Calculated properties

AgP2VS6 in P2/c, monoclinic by PBEsol+SOC → net magnetic moment 0.20 μB/atom
Fe2Pt2CuNi2 in C2/m, monoclinic by GGA-PBEsol → formation energy -0.10 eV/atom
H3CdSCl3 in Pm, monoclinic by PET-MAD-S 1.6+D3(BJ) (machine-learned potential) → lowest optical phonon at the zone centre (negative if imaginary) 52.53 cm⁻¹
Y3PdCd2 in P4/mmm, tetragonal by r²SCAN → density 6.776 g/cm³, mean distance to the nearest neighbour 3.131 Å, lattice constant a 3.629 Å, lattice constant c 11.12 Å, mean distance from the Cd site to its 14 nearest neighbours 3.410 Å
Co3Si in Pm-3m, cubic, ferromagnetic (111) planes stacked antiferromagnetically by HSE12s → net magnetic moment 0.00 μB/atom
MoPdPt in Cmmm by DFT-LDA → formation energy -0.26 eV/atom
Cs2CuMnI5Cl in Fmm2, spins up-up-down by HSE → net magnetic moment 0.13 μB/atom
Sc2Pd3Ag in P4mm, tetragonal, -2% biaxial strain parallel to (001) by r2SCAN+rVV10 → density of states within about 0.2 eV of the Fermi level 0.571 states/eV per atom
NiCo6Pt in P-6m2, hexagonal by DFT-LDA → orbital moment of the most magnetic element 0.061 μB, Poisson's ratio (Hill average) 0.295, longitudinal speed of sound in a polycrystal 6.120 km/s, transverse speed of sound in a polycrystal 3.297 km/s, elastic Debye temperature 496.9 K
Zr2TiSe3Te3 in P3m1, trigonal by r2SCAN+rVV10 → formation energy -1.24 eV/atom
Hf2ReS3Se3 in Cm, monoclinic by HSE → calculated band gap 0.00 eV
WTi2IrO8 in Cmm2, orthorhombic, -1.5% uniaxial deformation along [001] by r²SCAN → volume 10.8 Å³/atom
HfZrInAl in P4mm, tetragonal by r²SCAN → lattice constant a 3.054 Å, lattice constant c 8.688 Å, density 8.433 g/cm³, mean distance to the nearest neighbour 2.969 Å
KSmS2 in R-3m, rhombohedral by GGA-PBEsol → density 4.003 g/cm³, mean distance to the nearest neighbour 2.888 Å, lattice constant a 4.109 Å, lattice constant c 21.58 Å, mean distance from the S site to its 6 nearest neighbours 2.989 Å; vs observed: a = 4.107, c = 21.76 Å (α-NaFeO2 type, X-ray diffraction)
Mg12Ag2AlGa in Cmmm, +1% biaxial strain in the (001) plane by DFT-LDA → density of states within about 0.4 eV of the Fermi level 0.378 states/eV per atom
BaAl2HfO6 in R32, rhombohedral by MACE-MPA-0 (machine-learned potential) → formation energy -3.00 eV/atom
RuCo2GeSi2 in Amm2, orthorhombic, +1% uniaxial deformation along [001] by HSE → net magnetic moment 0.32 μB/atom
NiCr2S4 in C2/m, monoclinic by GGA-PBEsol → net magnetic moment 0.61 μB/atom
Cs2AuH5 in I4mm, tetragonal, -2% biaxial strain parallel to (001) by HSE → lattice constant a 6.190 Å, lattice constant c 9.640 Å, density 4.207 g/cm³, mean distance to the nearest neighbour 2.044 Å, shortest distance from Cs to its first shell of neighbours 3.116 Å, longest distance from Cs to its first shell of neighbours 3.340 Å
CrHfF6 in I4/mmm, at 9 GPa by GGA-PBEsol → change in volume -9.257 %
NbVBr6 in P-31m, trigonal, fixed NbVI6 cell by r2SCAN+D3(BJ) → largest spin moment on one atom 2.524 μB
Ag2MgSnSe2Te2 in C2, monoclinic by HSE → volume 30.5 Å³/atom
BaNa2GeSSe3 in Cmm2, orthorhombic by HSE → calculated band gap 2.84 eV
Tl2SeCl4Br2 in I4/mmm, tetragonal, +3% biaxial strain parallel to (001) by r²SCAN → energy relative to the unstrained cell 3.372 meV/atom, mean in-plane stress, positive in tension 0.634 GPa